Computed values

We ran transition-state theory on r2SCAN+rVV10 on HfCl4 adsorbed on a full inhibitor layer of butylphosphonic acid (bound by BuPO3H2 + OH* → PC4H10O3* + H2O; 3.4 per nm²) on amorphous SiO2 with 4.1 OH per nm² (1.45 nm² cell, gas at 10 Pa) (remark: not checked against measurements; one patch of a glass that a learned potential made; the slab has a lower form; with estimated vibrations) and found that its log10 θ_mol,eq (fractional, non-reactive) at 250 °C is 0.0.